With r²SCAN+SOC, we obtain for the (0001) facet of Ta-Mo compound Ta5Mo2 [R-3m] (6.5 Å thick film) a D(E) averaged from about 0.2 eV below to about 0.2 eV above EF of 1.492 states/eV per atom.
With r²SCAN, we obtain for the (001) surface of TaPt2 [Pnma] (4.3 Å film) a D(E) averaged from about 0.2 eV below to about 0.2 eV above EF of 0.522 states/eV per atom.
With r²SCAN, we obtain for the (110) facet of Mg-Sc-Cu-Zn compound MgScCuZn [F-43m] (6.8 Å thick film) a D(E) averaged from about 0.2 eV below to about 0.2 eV above EF of 0.636 states/eV per atom.
Calculations on a (10-10) film of Ba-Sr-Au compound BaSr2Au6 (~7 Å slab cut parallel to {11-20} of the hexagonal parent structure, with Ag occupying the outermost Au sites) with LDA yield a D(E) averaged from about 0.2 eV below to about 0.2 eV above EF of 0.336 states/eV per atom.